At the DFT (r2SCAN) level, Li2SnSTe2 [P3m1, #156] shows a K0 of 31 GPa. At the r2SCAN+rVV10 level, Hf3Ni4 [I4/mmm, #139] shows a density of states within about 0.2 eV of the Fermi energy of 0.894 states/eV per atom. According to DFT (PBEsol), Ba4SnH10 [I4/m] has an electron effective mass of 0.69 m₀. At the PET-OMAD-S (machine-learned potential) level, Ag12In3Bi [Im-3m, #229] shows a longitudinal acoustic velocity (polycrystalline average) of 3.359 km s⁻¹, a polycrystalline transverse sound velocity of 1.388 km s⁻¹ and a θD^el of 177.7 K. At the r2SCAN+rVV10 level, Pb2AlBiO6 [Fm-3m, #225] shows an electron effective mass of 0.24 m₀. At the DFT (LDA) level, PuTl3 [Pm-3m, #221] (biaxial ε∥ = +1.5%, (111) plane) shows a V/N of 25.2 A^3/atom. At the hybrid DFT (HSE06) level, Bi2Si2O7 [C2/m, #12] (biaxial ε∥ = +1%, (001) plane) shows a V/N of 14.0 A^3/atom. At the EAM (force field) level, CoNiCu3 [Imm2, #44] shows a K0 of 131 GPa. According to DFT (r2SCAN), Y3PBi2 [P-3m1] has an a-axis length of 4.282 Å, a c of 10.72 Å, a theoretical density of 6.984 g/cc and a mean nearest-neighbour (NN) spacing of 3.012 Å. At the DFT (PBEsol) level, Pb3CdTe4 [R-3m, #166] shows a V/N of 31.7 A^3/atom. According to SevenNet-l3i5 (machine-learned potential), CoTe [I4/m, #87] has a V/N of 19.2 A^3/atom. At the r2SCAN+D3(BJ) level, CaTiBr5 [C2/c, #15] shows a total magnetic moment per atom of 0.14 Bohr magnetons per atom.